First-principles data

formula & symmetry & system & measured & method & formation energy per atom [eV atom⁻¹] \\
\hline
NaMgAlP$_{2}$ & P2$_{1}$/c & - & - & r2SCAN & -0.8 \\
Li$_{2}$Y$_{14}$IrO$_{14}$I$_{7}$Br$_{12}$ & P-1 & - & - & r2SCAN & -2.8 \\
BaY$_{2}$Pd$_{3}$ & Cmcm & - & - & r2SCAN & -0.7 \\
Bi$_{4}$ThO$_{12}$ & P-31m & - & - & r²SCAN+rVV10 & -1.3 \\
RbTaCO & P4/nmm & - & - & r2SCAN & -1.4 \\
TmAgSe2 & P-421m & - & - & r2SCAN & -1.4 \\
LiInSe$_{2}$ & I4$_{1}$/amd & - & - & r2SCAN & -0.9 \\
MnCoPt2 & P2/m & - & - & r2SCAN & -0.4 \\
ZnPt$_{17}$S$_{36}$ & P2/m & - & - & HSE06+D3 & -0.4 \\
Hf$_{8}$C$_{4}$N$_{3}$ & C2/m & - & - & r²SCAN+rVV10 & -1.5 \\
ZrTaCN & P4/mmm & - & - & r2SCAN & -1.2 \\
Ti2InBi & P4/nmm & no spin & - & r2SCAN & 0.0 \\
Al$_{12}$O$_{17}$ & Cm & - & - & r2SCAN & -3.1 \\
Nd2Se3 & Pnma & - & Nd2Se3 (I-43d): formation enthalpy = -941.4 kJ/mol & r2SCAN & -2.2 \\
CsRbCuAs & Pmn2$_{1}$ & - & - & r2SCAN & -0.4 \\
B1 CeN & - & spin polarisation off & CeN (Fm-3m): formation enthalpy = -78.2 kcal/mol (298 K) & r2SCAN & -1.7 \\